DFT results

When the reaction Al(C2H5)3* → Al(C2H5)2* + C2H5* on Al-terminated RuAl(100) precovered with 2.5 Me-amd per nm² (1.61 nm² cell, Me-amd: N,N'-dimethylacetamidinate) is calculated with harmonic transition-state theory on RPBE//rev-vdW-DF2 (remark: the layer rearranges into a higher form than its reference, and a lower one may exist; may be too fast, as any rise to the separated fragments isn't counted), the log10 of the reaction probability per collision from the gas (300 °C, if the layer doesn't block it) is -33.4. We ran r2SCAN meta-GGA on SiC (space group F-43m) (compression ∥ [110], all other σij = 0) (remark: past the first instability in r2SCAN) and found that its volume change (at 24% compressive strain) is -14.3 %. We ran r2SCAN+rVV10 on a surface Hf atom (bonded to 6 O, and to N of the adsorbate; 1.8 Å below the adsorbate-free surface's top heavy atom; one of 2 alike) beside the adsorbed product of the step O-Hf(C5H5)(NMe2)2* + O → O-Hf(C5H5)(NMe2)(NMeCH2)* + OH (earlier: HfCp(NMe2)3 binds at O-H and loses NMe2 as HNMe2) on OH-terminated m-HfO2(-111) (terminal OH: 2.3 nm⁻², bridging OH: 2.3 nm⁻²) (adsorbed at an areal density of 0.76/nm²) (remark: the product may have lower forms) and found that its shortest bond length Hf-O is 2.07 Å, its longest bond length Hf-O is 2.25 Å and its bond length Hf-N (to the adsorbate) is 2.37 Å. When the Cl-Cl pair (Cl on Mo's site) in Mo (space group Im-3m) (108-site supercell, 2.78 Å apart, on lattice sites 2.73 Å apart, sharing no host neighbours) is calculated with r2SCAN meta-GGA, the change in the relaxation volume on pairing is 2.7 Å³, the largest displacement of a host atom is 0.11 Å, the Bader charge of Cl (the lower of its 2 distinct values) is -0.80 e, the Bader charge of Cl (the higher of its 2 distinct values) is -0.75 e, the shortest Cl-Mo distance is 2.42 Å and the displacement of Cl off the lattice site (the lower of its 2 distinct values) is 0.61 Å. We ran ωB97M-V/SMD//B3LYP-D4 on the initial intermediate in aqueous-phase Si–Ge bond breaking by HF in the Si(GeH3)(OH)2–GeH3 cluster model of SiGe (2 further explicit waters, etchant at 1 mol/L, associative path; at this point: adduct) and found that its Si-Ge Wiberg bond order (bond to the leaving group) is 0.89, its intrinsic atomic orbital charge on the central Si is 1.23 e, its intrinsic atomic orbital charge on the leaving Ge is 0.13 e and its Si-F Wiberg bond order (new bond) is 0.42. When an extra O atom in amorphous W2N (in one cell, at the most stable site, with nearby atoms W 2.09, W 2.16, W 2.22, W 2.25 Å away, without zero-point energy) is calculated with RPBE on rescaled r2SCAN geometries (remark: not checked against measurements; a site's energy may be too low, if the glass itself settled; a cell of the glass isn't fully settled; a most stable site has a host atom moved to another place, and a lower one may have been missed; a learned potential made the glass), the solution energy at the most stable site (per atom, from triplet O2 gas) is -3.11 eV. We ran r2SCAN on HSE06 geometries on the Ga–Zn complex (Ga_In–Zn_In) in bixbyite In2O3 (charge 0, spin 1/2, on the In site with 6 O at a mean 2.18 Å and the In site with 6 O at a mean 2.19 Å, about C1 symmetry, nucleus: In with 6 O at 2.13 to 2.27 Å, 4.83 Å from the atom with the most spin) (remark: a lower, rearranged state exists; the isotropic part lacks core polarization) and found that its isotropic ¹¹⁵In hyperfine coupling a is -41.5 MHz and its axial ¹¹⁵In hyperfine coupling b (A∥ = a + 2b) is 1.62 MHz. We ran rev-vdW-DF2 on the band of the Si-O stretch of OH bonded to Si (mixed with the motion of the slab's own bonds; bend of OH bonded to Si; 7 modes per cell) at the reacting site before the step Hf-O-H* + ZrCl4 → Hf-O-ZrCl3* + HCl (earlier: HfCl4 binds at O-H and loses Cl as HCl, then H2O replaces the grafted group's Cl with OH, releasing HCl (three times)) on α-cristobalite SiO2(101) slab bearing 4.9 single silanols (≡Si-OH) per square nanometer of surface (cell area 1.6 nm²) (remark: such values missed their lab check in r2SCAN+rVV10) and found that its harmonic wavenumber (intensity-weighted mean) is 914 cm-1. When an O atom (bonded to 1 Si at 1.63 Å and 2 Zr at 2.12 to 2.19 Å; 5.0 Å from the defect's centre; 0.1 Å into the amorphous ZrO2 from the interface) at an O vacancy (charge 0; 2.8 Å into the amorphous ZrO2 from the interface) in a stack of amorphous ZrO2 on amorphous SiO2 is calculated with HSE06 hybrid DFT (remark: one small model of the interface; includes a wider rearrangement of the stack; atoms move off their sites), the intrinsic-atomic-orbital (IAO) charge of O (ground state) is -0.84 e. We ran r2SCAN+rVV10 on the band of the C-C stretch of CH bonded to two C and Ru (mixed with the bend of CH bonded to two C and Ru; the 4th highest in wavenumber of 4 such; one mode per cell) at the reacting site after the step Ru(EtCp)2 → C14H17Ru* + H* (Ru(EtCp)2 dissociates at a C-H bond of an ethyl's CH3) on Ir(111), with a quarter layer of O in fcc hollows (2×2) (1.0 nm² cell) (remark: not checked against measurements; the product may have lower forms) and found that its infrared intensity (per cell, field normal to the surface) is 0.9 km/mol. We ran LAK on r2SCAN geometries on a Ga atom (bonded to 4 O; 3.76 Å from the defect) at an O vacancy holding one H (charge -1; as H on metal; the missing O was bonded to 3 Ga; nearest metals Ga at 1.4 Å, Ga at 1.9 Å, Ga at 2.0 Å, Ga at 3.2 Å and Ga at 3.5 Å) in amorphous ternary oxide containing indium and gallium in a mole ratio of 1 to 5 (remark: such values missed their lab check; a learned potential made the glass; metals trap two of the electrons, and in HSE06 such forms are almost never as stable as charge +1) and found that its quadrupole coupling C_Q of ⁷¹Ga is 29.9 MHz. When the B–O complex (B_N–O_N) in hexagonal BN (-1 charge state, lattice parameters fixed at experimental values) is calculated with r2SCAN meta-GGA (remark: such values missed their lab check, which had only other elements), the initial-state B 1s binding-energy shift from the perfect crystal (one atom 0.8 Å from the defect's centre) is -1.42 eV, the initial-state B 1s binding-energy shift from the perfect crystal (one atom 1.3 Å from the defect's centre) is -6.69 eV, the initial-state B 1s binding-energy shift from the perfect crystal (one atom 2.0 Å from the defect's centre, the lower in value of 2 sorts there) is -2.41 eV, the initial-state B 1s binding-energy shift from the perfect crystal (one atom 2.0 Å from the defect's centre, the higher in value of 2 sorts there) is 0.71 eV, the initial-state B 1s binding-energy shift from the perfect crystal (one atom 2.7 Å from the defect's centre, the 3rd highest in value of 3 sorts there) is -2.50 eV and the initial-state B 1s binding-energy shift from the perfect crystal (one atom 2.7 Å from the defect's centre, the 2nd highest in value of 3 sorts there) is -1.51 eV. When R3m InGaZnO4 with 11.1% of the Zn atoms replaced by P (1.4×10²¹ cm⁻³) (Ga and Zn on separate crystal planes, periodically arranged neutral dopants, cell fixed to the undoped r2SCAN one, site point group m, spin-orbit interaction omitted) is calculated with TASK on r2SCAN geometries (remark: the same calculation in HSE06 missed its lab check; the host is distorted throughout the cell; another form is close in energy, and other methods may prefer it), the optical effective mass along c (undoped host with as many electrons in rigid bands) is 0.557 m_e and the optical effective mass perpendicular to c (undoped host with as many electrons in rigid bands) is 0.444 m_e. We ran r2SCAN on r2SCAN+rVV10 geometries on a surface O atom (bonded to Zn, and to C of the adsorbate; accepting an H bond from O; 0.6 Å above the adsorbate-free surface's top heavy atom) beside intact adsorbed CO2 on hydroxylated wz-ZnO(0001) (5.6 μ-OH nm⁻²) (adsorbed at an areal density of 0.92/nm²) (remark: the slab has an unscreened polarization field; a bond of the surface opens) and found that its Bader charge of O (ground state) is -1.25 e and its Bader charge of O (with the core hole, counting its charge) is -0.73 e. When Al-doped polar orthorhombic Hf0.5Zr0.5O2 (Pca2₁) with Al on 12.5% of cation sites and charge-compensating vacancies on 3.12% of O sites (film constrained in plane to the (001) net of the polar phase, biaxially strained by -2%, own lowest-energy orientation, alloy modeled by one Hf14Zr14Al4O62 SQS) is calculated with HSE06 on r2SCAN+rVV10 geometries (remark: not checked against measurements), the energy relative to the monoclinic film is 74.6 meV per formula unit. When the dissociation of adsorbed SiCl2N(CH3)2 into adsorbed SiClN(CH3)2 and Cl on Mo/Si-terminated tetragonal MoSi2(110) is calculated with rev-vdW-DF2 (remark: not checked against measurements), the reaction energy (each species adsorbed separately) is -0.28 eV. When F on O's site next to Nb on Zr's site in monoclinic ZrO2 (space group P21/c) (charge +1, spin 1/2, on the O site with 3 Zr at a mean 2.09 Å, about C1 symmetry, nucleus: Zr with 7 O at 2.05 to 2.29 Å, 3.37 Å from the atom with the most spin) is calculated with DD-PBE0 on HSE06 geometries, the net spin on the atom (in its Voronoi cell) is 0.002 electrons. When the ligand transfer F* + Al(NMe2)3 → NMe2* + AlF(NMe2)2, which hands NMe2 to the added Al atom (originally bonded to 5 F) on α-AlF3(01-12) with one added AlF3 unit (1.92 nm² cell) is calculated with HSE06-D3(BJ)//r2SCAN+rVV10 (remark: not checked against measurements; the product has a lower form), the reaction energy (from the separated reactants to the separated products) is -0.06 eV. We ran PBEsol ΔSCF on r2SCAN geometries on substitutional Hg on the Ga site (Hg_Ga) in wurtzite GaN (space group P63mc) (charge -1, atom: N with 3 Ga at 1.89 to 1.90 Å and 1 Hg at 2.23 Å, 2.2 Å from the defect) (remark: such values missed their lab check) and found that its core-level N 1s binding-energy shift (relative to the perfect crystal) is -0.96 eV. When amorphous Cu50Ta50 with one Ta atom replaced by K (unweighted average over sites) is calculated with PBEsol on r2SCAN geometries (remark: not checked against measurements; a learned potential made the glass; only 2 sites gave a value), the substitution energy (against bulk K and bulk Ta) is 4.76 eV. When ZnSe (F-43m) with As on 3.12% of the Se sites (6.9×10²⁰ cm⁻³) (periodic array of neutral dopants, at the undoped r2SCAN lattice, no spin-orbit coupling) is calculated with r2SCAN meta-GGA (remark: the same calculation in HSE06 missed its lab check), the rise of the absorption edge (undoped host with as many holes in rigid bands) is 0.272 eV, the optical effective mass (undoped host with as many holes in rigid bands) is 0.695 m_e and the unscreened plasma energy (undoped host with as many holes in rigid bands) is 1.17 eV. When the Au–N complex (Au_Si–N_Si) in Si-I (most stable geometry for each charge state) is calculated with HSE06 hybrid DFT (remark: the spin is unsure), the relaxation volume (charge 0) is -18.0 Å³, the slope of the formation energy with tensile biaxial strain in the (001) plane (charge 0) is 138 meV/%, the slope of the formation energy with tensile strain under uniaxial stress along [110] (charge 0, minimum over orientations) is 15 meV/% and the slope of the formation energy with tensile strain under uniaxial stress along [110] (charge 0, maximum over orientations) is 115 meV/%. When a (101)-oriented TiO2/GeO2 superlattice in the rutile structure (alternating 3 and 1 cation planes, zero stress, space group P21/c, ideal rutile axes) is calculated with DFT (PBEsol) (remark: the same calculation in PBEsol on the r2SCAN+rVV10 structure missed its lab check), the optical permittivity along a is 6.33, the optical permittivity along b is 6.43 and the optical permittivity along c is 7.47. When a Ga dangling bond (backed by two As and one O) with added NH2 near the interface of Al2O3 on cation-terminated In0.5Ga0.5As(001) (0.3 Å from interface 2 on the In0.5Ga0.5As side, bottom cation-terminated In0.5Ga0.5As(001) surface in contact with Al2O3) is calculated with r2SCAN meta-GGA (remark: one site in one model; the passivant also bonds to other atoms; this method missed its lab check), the N-H bond length (charge state 0) is 1.019 Å, the harmonic N-H stretch wavenumber (charge state 0) is 3448 cm-1, the anharmonic N-H stretch wavenumber (charge state 0) is 3293 cm-1, the harmonic N-D stretch wavenumber (charge state 0) is 2519 cm-1 and the anharmonic N-D stretch wavenumber (charge state 0) is 2436 cm-1.